r2SCAN predicts that Y2Al2Ge [#63] has a small-sphere absorption in water over the 400–700 nm range of 13 μm²/μm³ and a small-sphere absorption in water over the 700–1350 nm range of 6.9 μm²/μm³.

r2SCAN+rVV10 predicts that K5PPo [#123] has a conduction-band effective mass of 0.20 m0.

r2SCAN gives Co6Ga5Ge [#65] a maximum sphere-projected spin moment of 0.82 μB.

r2SCAN+U shifted to the HSE06 gap predicts that ZrGeMoO6 [#102] has a real part of the refractive index at 589 nm with the electric field perpendicular to c of 2.26 and a real part of the refractive index for E ∥ c at 589 nm of 2.22.